Calculated properties

crystal	space group	case	theory	remark	result
RuTiO3	R3c	-	LAK	doubtful: it includes the strain energy of another functional's geometry	E_f -2.34 eV/atom
orthorhombic MnCoSi	Pnma	+3% shear strain between [010] and [100]	MACE-MPA-0 (machine-learned potential)	-	ΔE vs. the undeformed cell 4.512 meV/atom; shear stress τ 4.020 GPa
SnGeSi4N8	Pm	-	PBEsol	-	length of lattice vector a 7.755 angstrom; b-axis lattice constant 3.018 angstrom; unit-cell parameter c 7.905 angstrom; volumetric mass density 4.243 g/cc; mean distance to the closest neighbouring atom 1.762 angstrom; β (conventional cell) 118.4 degrees
ScLuSi2O7	C2	-1.5% biaxial strain in the (001) plane	vdW-DF-cx	-	calculated electronic band gap 4.75 eV
Th2Sn	I4/mcm	on the lattice of Th2Ge	PBEsol	without LO-TO splitting	highest Γ-point phonon frequency 202 1/cm
TaNb2C3	P-3m1	-	PET-OMAD-S (machine-learned potential)	without LO-TO splitting	highest Γ-point phonon frequency 666 1/cm
ZnNaO4	P2/m	-	PBEsol	-	⟨dNN⟩ (Zn site, 6-fold coordination) 2.093 angstrom
In2ZnGeO6	R-3	-	HSE06@PBE	-	calculated Eg^dir 2.775 eV